Computed values

Within r²SCAN, Ruddlesden–Popper Ba3Zr2O7 is found to have a distance to the next valence band of 0.00 eV.
Within r²SCAN, Sr2CaPN (P4/mmm) is found to have a shear modulus of 47.0 GPa, a Young's modulus of 111 GPa, a Poisson ratio of 0.18, a density of 3.58 g/cm³, a hydrostatic bulk modulus of 58.0 GPa and a universal anisotropy index of 0.20.
C15H16ClCuN3O2 (P-1) was studied in r²SCAN+rVV10, where its calculated band gap equals 1.7 eV.
RbCaCoBr5 (C2/c) was studied in r²SCAN+U+rVV10, where its largest spin moment within a sphere equals 2.62 μB.
CaBi3 (Cmcm) was studied in r²SCAN+rVV10, where its volume equals 31 Å³ per atom.
Zr3NiIr2GaAl2 (Amm2) was studied in r²SCAN, where its shear modulus equals 68.2 GPa, its Young's modulus equals 180 GPa, its Poisson ratio equals 0.32, its density equals 9.25 g/cm³, its hydrostatic bulk modulus equals 168 GPa and its universal anisotropy index equals 1.6.
Within r²SCAN with spin–orbit coupling, Ca3AsP (C2/c) is found to have a r2SCAN gap with the coupling of 1.58 eV.
Within r²SCAN, Sc5HfC4 (C2/m) is found to have a calculated band gap of 0.0 eV.
Fr2Ga2SeS3 (P1) was studied in r²SCAN+rVV10, where its distance to the next valence band equals 0.06 eV.
Within r²SCAN, Sr2MnPd3Ge4 (P-4m2) is found to have a plasma frequency of 4.45 eV, a rms Fermi velocity of 6.10 ×10⁵ m/s, a resistivity times mean free path of 15.6 ×10⁻¹⁶ Ω m², a lowest plasma frequency of 2.61 eV, a highest plasma frequency of 5.13 eV and a resistivity times mean free path along best axis of 11.7 ×10⁻¹⁶ Ω m².
Sr6PdPt (Amm2) was studied in r²SCAN+rVV10, where its unscreened plasma energy of free electrons equals 2.00 eV, its least unscreened plasma energy over polarisations equals 1.59 eV, its lowest plasmon equals 5.91 eV, its plasmonic quality −ε1/ε2 at 633 nm equals 0.87, its sunlight absorbed by an opaque piece equals 40 % and its daylight through a 10 nm film equals 52 %.
Within r²SCAN shifted to the HSE06 gap, BaSr2CuF8 (P-1) is found to have a refractive index at long wavelengths of 1.45, an electronic permittivity of 2.11, a refractive index at 589 nm of 1.46, a birefringence at long wavelengths of 0.034, a birefringence at 589 nm of 0.036 and a Abbe number of 100.
Within r²SCAN, Sc2Ni (P-62m) is found to have a formation energy of -0.3 eV per atom.
Mg6Ag2Zn (P-3m1) was studied in r²SCAN, where its interband ε2 (0.5 eV) equals 63, its interband ε2 (0.75 eV) equals 35, its interband ε2 (1 eV) equals 40, its interband ε2 (1.25 eV) equals 55, its interband ε2 (1.5 eV) equals 47 and its interband ε2 (2 eV) equals 19.
RbNaPbF6 (P312) was studied in r²SCAN, where its volume equals 20 Å³ per atom.
Within r²SCAN, Zr2TaIr3 (Immm) is found to have a formation energy of -0.9 eV per atom.